Calculated properties

Si(100)-(2×1):H, one H per surface dimer atom, reaction Si-H* + SiH2I2 → Si-SiH2I* + HI (ligand exchange on a hydrogen-ended surface), cell cross-section 1.18 nm² parallel to the surface | transition-state theory on ωB97M-V//r²SCAN+rVV10 (remark: not checked against measurements) | base-10 logarithm of the rate constant (s⁻¹) at 300 °C, with the adsorbed state as the initial state: -1.4 | base-10 logarithm of the rate constant (s⁻¹) at 400 °C, with the adsorbed state as the initial state: 0.7